Simulation summary

the aqueous cleavage of the B-O bond of B(OH)2-OSi(OH)3 (a cluster model of borosilicate glass) by HF with HCl, 3 further explicit waters, etchant at 1 mol/L, its parts already together, associative path
functional: ωB97M-V/SMD//B3LYP-D4
remark: this method missed its lab check; the change with temperature is unreliable
Δ‡G at 80 °C (greatest increase from the reactants or any preceding local minimum): 46.2 kJ/mol
log10 of the Eyring rate constant per bond (s⁻¹) at 80 °C and 1 M preassociated etchant: 6.0

gaseous WCl(NH2), name: amidochlorotungsten
functional: ωB97M-V//ωB97X-D3(BJ)
remark: a ground state's spin is unsure
electronic energy of the triplet state with respect to the quintet state: 0.12 eV

amorphous oxide with a metal composition of In:Ga:Zn = 3:1:1, In atom (with a share of the trapped electrons; neighbours O at 2.13, 2.14, 2.18 and 2.22 Å; nearest metal In at 3.24 Å; 1.91 Å from the defect) at an O vacancy (charge 0; the missing O was bonded to 3 In; nearest metals In at 1.9 Å, In at 1.9 Å, In at 2.0 Å, Ga at 3.5 Å and In at 3.8 Å)
functional: r²SCAN
remark: not checked against measurements; a learned potential made the glass; with the core hole its sign may differ
initial-state In 1s binding energy relative to the average for indium in the defect-free film: 0.63 eV
change in the atom's initial-state In 1s binding energy on introducing the defect: 0.56 eV

m-ZrO2, O-site C next to H at an interstitial site (C_O–H_i), charge 0, spin 1/2, on the O site with 3 Zr at a mean 2.09 Å, about C1 symmetry, nucleus: O with 4 Zr at 2.17 to 2.31 Å, 2.91 Å from the atom with the most spin
functional: HSE
remark: this charge is never the stable one; the sign means little, as η is near 1
e²qQ/h for ¹⁷O: -0.79 MHz
asymmetry parameter η: 0.92

Pd cluster of 3 atoms on the hydroxylated α-Al2O3(0001) surface, with 15.3 bridging OH per nm², lowest-energy geometry found, no chemical reaction with the support
functional: r2SCAN+rVV10
remark: this method missed its lab check; this method wrongly makes the bulk metal magnetic
formation energy per atom relative to the bulk metal: 2.40 eV

InGaZnO4 quenched into the amorphous state at 3 K ps⁻¹, O atom (neighbours Ga at 1.90 Å (which has 4 O), Ga at 2.03 Å (5 O), In at 2.11 Å (4 O)), undefected host, quenched structure no. 1, broadening width 1 eV, energies corrected to reproduce the experimental peak in ZnO
functional: r2SCAN with half a core hole
remark: such values missed their lab check; a learned potential made the glass
oxygen K-edge photoabsorption onset (defined by σ reaching 0.25 Mb): 531.73 eV
centre of gravity of the oxygen K-edge X-ray absorption spectrum over 528–548 eV: 538.65 eV
position of the 1st of 3 absorption peaks at the O K edge: 534.5 eV
O K-edge absorption peak energy (2nd of 3 peaks): 537.5 eV
E_peak (O K-edge absorption, peak 3 of 3): 539.4 eV

bare (111)-oriented copper surface, C atom (bonded to 3 H and C) of intact adsorbed EtSH, surface concentration Γ = 1.14 nm⁻²
functional: r2SCAN on r2SCAN+rVV10 geometries
atoms-in-molecules (AIM) charge on C in the ground state: -0.01 e

amorphous oxide with a metal composition of In:Ga:Zn = 1:4:1, O atom (bonded to 1 In, 1 Ga and 1 Zn at 1.84 to 2.01 Å), defect-free quenched configuration #1
functional: r2SCAN with semicore states
remark: such values missed their lab check; a learned potential made the glass
C_Q (e²qQ/h) of ¹⁷O: 5.39 MHz

gaseous MoO2(acac), name: (acetylacetonato)dioxomolybdenum
functional: ωB97M-V//ωB97X-D3(BJ)
Mo 4d contribution to the orbital from which the electron is removed in vertical ionisation: 65 %
O 2p contribution to the orbital from which the electron is removed in vertical ionisation: 24 %
hole-orbital weight outside the occupied free-atom shells (vertical ionization): 5 %
hole-orbital RMS radius (vertical ionisation): 1.4 Å

TaIrTe4 (space group Pmn21), r2SCAN structure, axes a < b < c
functional: r2SCAN + Boltzmann transport with a constant mean free path
remark: not checked against measurements; without dispersion, so weakly bound layers or chains may lie too far apart; its Fermi surface is small, so slight doping could change this greatly
transverse ordinary magnetoresistance Δρ/ρ0 (three-axis mean, B × mean free path = 100 T·nm): 6.9 %
transverse ordinary magnetoresistance Δρ/ρ0 (three-axis mean, B × mean free path = 1000 T·nm): 170 %
longitudinal orbital magnetoresistance Δρ/ρ at Bℓ = 100 T nm, averaged over three axes: 3.7 %
longitudinal orbital magnetoresistance Δρ/ρ at Bℓ = 1000 T nm, averaged over three axes: 22 %

Al(Me-amd)Cl adsorbed on Al/Rh-terminated RhAl(110), Me-amd: N,N'-dimethylacetamidinate
functional: rev-vdW-DF2
intra-adsorbate C–C bond length: 1.49 Å
Al-Cl bond length of the adsorbed species: 2.15 Å

a-HfO2 (6.7 OH/nm²), reaction FC6H4NH2 → FC6H4NH2* (which only swaps a proton with the surface), 1.19 nm² surface unit cell, gas-phase pressure of 10 Pa
functional: transition-state theory on ωB97M-V//r2SCAN+rVV10
remark: r2SCAN+rVV10 missed its lab check on sticking probabilities; a lower path may exist; one patch of a glass that a learned potential made; other bonds change too; the saddle may be that of another motion; the step only swaps a proton, and leaves the molecule whole
log10(k_rev/s⁻¹) at 250 °C: 1.4

Sc-substituted wurtzite AlN (33.3% cation-site substitution), single-domain (0001) epitaxial film, +1% biaxial strain, alloy modeled by one Al32Sc16N48 SQS
functional: DFT-LDA
remark: not checked against measurements
piezoelectric modulus d33,f of a laterally clamped film along the surface normal: 20.62 pm/V

isolated neutral Ne–W atom pair, lowest-lying state found, measured from the free-atom dissociation limit
functional: scalar-relativistic Hartree-Fock
remark: not checked against measurements; lacks spin-orbit coupling, which matters here
interaction energy at a separation of 1.4 Å: 15.56 eV
interaction energy at a separation of 1.5 Å: 10.33 eV
interaction energy at a separation of 1.6 Å: 7.032 eV
interaction energy at a separation of 1.8 Å: 3.581 eV
interaction energy at a separation of 2 Å: 1.866 eV
interaction energy at a separation of 2.2 Å: 1.051 eV

(Zn, Si)-codoped w-GaN with Zn on 8.33% and Si on 8.33% of cation sites, single-domain (0001) epitaxial film, -2% biaxial strain, alloy modeled by one Ga40Zn4Si4N48 SQS
functional: DFT-LDA
remark: not checked against measurements
elastic stiffness C11: 395 GPa
elastic stiffness C12: 169 GPa
elastic stiffness C13: 113 GPa
elastic stiffness C33: 446 GPa
elastic stiffness C44: 91 GPa

zinc-blende BP (space group F-43m), Ti on B's site, charge +1, Ti relaxed off the site, no free-carrier scattering, 1e20 defects/cm³
functional: PBEsol (partly with r2SCAN force constants) + T-matrix and Boltzmann transport
remark: the same calculation in r2SCAN missed its lab check on dopants that give free carriers; from a small supercell, whose images affect the defect strongly
average phonon-defect relaxation rate 1/τ at 1.5 THz, force-constant change only: 0.16 ns⁻¹
average phonon-defect relaxation rate 1/τ at 2 THz, force-constant change only: 0.52 ns⁻¹
average phonon-defect relaxation rate 1/τ at 3 THz, force-constant change only: 3.0 ns⁻¹
average phonon-defect relaxation rate 1/τ at 4 THz, force-constant change only: 12 ns⁻¹
average phonon-defect relaxation rate 1/τ at 6 THz, force-constant change only: 180 ns⁻¹
average phonon-defect relaxation rate 1/τ at 8 THz, force-constant change only: 150 ns⁻¹

gas-phase dissociation GaH(NMe3)⁺ → Ga(NMe3) + H⁺
functional: ωB97M-V//ωB97X-D3(BJ)
remark: not checked against measurements
ΔE_diss(0 K): 9.67 eV

the gas-phase dissociative ionization e⁻ + YCl2(SMe) → YCl2 + SMe⁺ + 2 e⁻
functional: PBE0-D3(BJ)//ωB97X-D3(BJ)
remark: not checked against measurements
Eth (thermochemical, 0 K): 12.80 eV

bare Mo(110), H2 adsorbed on a full inhibitor layer of acetylacetone (enol) (bound by Hacac → C5H7O2* + ½ H2; 3.3 per nm²), 1.54 nm² cell
functional: transition-state theory on rev-vdW-DF2//r2SCAN+rVV10
remark: r2SCAN+rVV10 missed its lab check on layers' densities and losses
log10 of the first-order rate constant for molecular desorption in s⁻¹ at 150 °C: 12.2
log10 of the first-order rate constant for molecular desorption in s⁻¹ at 250 °C: 12.1
log10 of the first-order rate constant for molecular desorption in s⁻¹ at 350 °C: 12.1
log10 of the first-order rate constant for molecular desorption in s⁻¹ at 450 °C: 12.0

periclase (MgO), O-site P (P_O), charge +1, spin 1, about D3d symmetry, nucleus: P with 6 Mg at 2.35 Å, part of the defect and with the most spin
functional: PBEsol on HSE06 geometries
remark: the isotropic part lacks core polarization; in a test radical the isotropic part was over 25% off the all-electron value
isotropic ³¹P hyperfine coupling constant: 50.4 MHz
³¹P dipolar HFC A_dip (A∥ = A_iso + 2A_dip): -118 MHz

H_1 on clean AlN(10-10)
functional: r2SCAN+rVV10
remark: this method missed its lab check on barriers
Ed (hopping, easiest direction): 1.582 eV
hopping diffusion barrier along the second easiest direction: 1.843 eV

surface-bound SiI3CH3 on (210)-oriented HfSi (silicon termination, axial lengths b < c < a)
functional: rev-vdW-DF2
remark: this method missed its lab check; an adsorbate has partly split; some starts fell apart, so it may be short-lived
Ead (negative = bound): -2.40 eV
formation energy ΔEf with respect to gaseous CH4, SiH4, HI and H2: -4.36 eV

single S atom adsorbed on a suspended 2H-MoSe2 monolayer
functional: HSE
remark: the defect holds the carrier little better than the perfect sheet does; such values missed their lab check
(0/−) acceptor level above the valence band: 2.23 eV
(0/−) acceptor level below the conduction band: -0.25 eV
(0/-1) transition level referenced to vacuum: -3.49 eV

[WO2F2(H2O)2]⁰(aq), octahedral structure, 2S + 1 = 1
functional: ωB97M-V/SMD//B3LYP-D4 with 12 explicit outer waters
total intrinsic atomic orbital (IAO) charge on the outer waters: 0.24 e